Computed values

Q: What does EV93 give for CaSb2O4 (C2/m)?
A: The calculated band gap is 3.02 eV.

Task: estimate the vdW-DF3-opt2 result for BaCaGa(101) (P4/nmm, tetragonal) (8.6 Å film).
Answer: calculated band gap 0.00 eV

Task: estimate the r2SCAN+SOC result for BaRhIrSn₂(100) (I4̄m2, tetragonal) (4.4 Å film).
Answer: calculated band gap 0.00 eV

Task: estimate the HSE06 result for BaSn₂O₃(001) (Imma, orthorhombic) (5.1 Å film).
Answer: calculated band gap 2.13 eV

Task: estimate the HISS result for CoPdZrSi₂ (F222, orthorhombic).
Answer: calculated band gap 0.00 eV

Task: estimate the BEEF-vdW result for a (10-10) film of Mg6MnGa2 (about 14 Å thick (on the ordered crystal's own axes), with Al for the outermost Ga).
Answer: calculated band gap 0.00 eV

Q: What does HSE06 give for BiAsS₃(010) (Pnma, orthorhombic) (7.5 Å film)?
A: The calculated band gap is 1.90 eV.

Q: What does r2SCAN give for Co₅Ge₃(101̄1) (P6₃/mcm, hexagonal) (7.4 Å film)?
A: The calculated band gap is 0.00 eV.

Task: estimate the WC result for a (10-11) film of LaZn2As2 (about 10 Å thick (on the ordered crystal's own axes), with Mg for the outermost Zn).
Answer: calculated band gap 0.00 eV

Q: What does HSE06 give for MgYRh₄Sb₂ (R3̄m, rhombohedral)?
A: The calculated band gap is 0.00 eV.

Q: What does OFR2 give for ScZrZn₂(110) (Fm3̄m, cubic) (11.6 Å film)?
A: The calculated band gap is 0.00 eV.

Q: What does r2SCAN give for ordered Zr₀.₂₅Ti₀.₇₅CoGe (Cm, monoclinic)?
A: The calculated band gap is 0.00 eV.